DFT results

When CH3CH(CH3)OH on the (0001) surface of ruthenium precovered with 9.8 CO species per nm² (periodic surface cell of 1.02 square nanometres) is calculated with rev-vdW-DF2, the minimum adsorbate–surface O–Ru distance is 2.24 Å, the d_C–C of the adsorbed species is 1.52 Å and the C–O bond length in the adsorbate is 1.50 Å.